DFT results

When monoclinic Mo3Ti2 [C2/m] is calculated with PBEsol, the density of states within about 0.2 eV of the Fermi level is 1.023 states/eV per atom. When the neutral Se_Mo defect (site 1 of 3) in orthorhombic Mo3Se8W [Pmm2] (24-atom supercell) is calculated with rev-vdW-DF2, the mean outward shift of the defect site's first shell of neighbours is 0.105 Å and the largest shift of a host atom is 0.176 Å. When an orthorhombic N3Ti2Zr(001) slab [Immm] (18.6 Å slab) is calculated with PBE, the work function is 3.35 eV. When rhombohedral K2P3Pb [R-3m] is calculated with r2SCAN+rVV10 (remark: doubtful), the density of states within about 0.4 eV of the Fermi level is 0.303 states/eV per atom.